{"compound": "Cs2CN2", "space_group": "Immm, no. 71", "method": "r2SCAN+rVV10", "mean Bader basin volume (Cs) [Å³]": 37.8, "mean Bader basin volume (C) [Å³]": 6.2, "mean Bader basin volume (N) [Å³]": 22.6}
{"compound": "IrRhSr2O6", "space_group": "C2/m, no. 12", "method": "r2SCAN", "volume [Å³ per atom]": 12}
{"compound": "ZnRh4Y5", "space_group": "P4/mmm, no. 123", "method": "r2SCAN", "resistivity times mean free path along worst axis [×10⁻¹⁶ Ω m²]": 30.7}
{"compound": "InNi2Lu2", "space_group": "P4/mbm, no. 127", "method": "r2SCAN", "interband ε2 (3 eV)": 11, "interband ε2 (5 eV)": 6.3}
{"compound": "Sc2ZrTiN4", "space_group": "P2/m", "method": "r2SCAN", "remark": "metallic, and in good metals electrons carry most of the heat", "bulk over shear modulus": 1.34, "longitudinal sound speed [km/s]": 9.51, "transverse sound speed [km/s]": 5.82, "mean sound speed [km/s]": 6.42, "Debye temperature [K]": 858, "minimum lattice thermal conductivity [W/(m K)]": 2.4}
{"compound": "PtMn2Zr3", "space_group": "P4/mmm, no. 123", "method": "r2SCAN", "formation energy [eV per atom]": -0.4}
{"compound": "AlGa3Y2", "space_group": "Fmmm, no. 69", "method": "r2SCAN", "nearest neighbours (Ga–Ga) [Å]": 2.42, "nearest neighbours (Ga–Al) [Å]": 2.43, "nearest neighbours (Y–Ga) [Å]": 3.17, "nearest neighbours (Y–Al) [Å]": 3.19}
{"compound": "Ac3CeK4O8", "space_group": "R-3m, no. 166", "method": "r2SCAN+U shifted to the HSE06 gap", "calculated onset above band gap [eV]": 1.46, "onset of direct absorption at 10 per μm [eV]": 5.93, "direct absorption at 589 nm [per μm]": 0.00, "efficiency of an ideal solar cell 0.5 μm thick by direct absorption [%]": 1.9}
{"compound": "RhCs3Cl6", "space_group": "C2/m, no. 12", "method": "HSE06", "calculated least direct gap [eV]": 3.62, "calculated band gap with spin-orbit coupling [eV]": 3.56}
{"compound": "Cr4Mo5", "space_group": "I4/mmm, no. 139", "method": "r2SCAN", "states at the Fermi level [per eV per atom]": 0.32}
{"compound": "ScMg6LiO8", "space_group": "P4/mmm, no. 123", "method": "r2SCAN", "mean Bader basin volume (Li) [Å³]": 2.9, "mean Bader basin volume (Mg) [Å³]": 4.5, "mean Bader basin volume (Sc) [Å³]": 8.0, "mean Bader basin volume (O) [Å³]": 14.1}
{"compound": "In2ScLa9", "space_group": "P4/mmm, no. 123", "method": "r2SCAN", "plasma frequency [eV]": 2.27, "rms Fermi velocity [×10⁵ m/s]": 2.59, "resistivity times mean free path [×10⁻¹⁶ Ω m²]": 26.8, "lowest plasma frequency [eV]": 1.57, "highest plasma frequency [eV]": 2.54, "resistivity times mean free path along best axis [×10⁻¹⁶ Ω m²]": 21.7}
{"compound": "KUO5P", "space_group": "C2/c, no. 15", "method": "r2SCAN+U", "nearest neighbours (P–O) [Å]": 1.55, "nearest neighbours (U–O) [Å]": 2.10, "nearest neighbours (K–O) [Å]": 2.56}
{"compound": "SrPd3Rh4O12", "space_group": "Im-3", "method": "r2SCAN", "mean Bader basin volume (Sr) [Å³]": 14.1, "mean Bader basin volume (Pd) [Å³]": 13.3, "mean Bader basin volume (Rh) [Å³]": 10.9, "mean Bader basin volume (O) [Å³]": 9.8}
{"compound": "MoPbF5", "space_group": "C2/c, no. 15", "method": "r2SCAN+U shifted to the HSE06 gap", "refractive index at long wavelengths": 1.66, "electronic permittivity": 2.77, "refractive index at 589 nm": 1.69, "birefringence at long wavelengths": 0.038, "birefringence at 589 nm": 0.041, "Abbe number": 32}
{"compound": "UIn3Sc2Te6", "space_group": "C2/m, no. 12", "method": "r2SCAN+rVV10", "electrons per atom (filled shells, Sc 3d)": 1.7, "band centre from the Fermi level (filled shells, Sc 3d) [eV]": -3.03, "electrons per atom (filled shells, In 5s)": 1.9, "band centre from the Fermi level (filled shells, In 5s) [eV]": -4.33, "electrons per atom (filled shells, In 5p)": 1.1, "electrons per atom (filled shells, U 6d)": 2.2}